First-principles data

We ran WC on the (11-20) surface of CsSnSb [P63mc] (4.5 Å film) and found that its ionisation energy is 2.6 eV.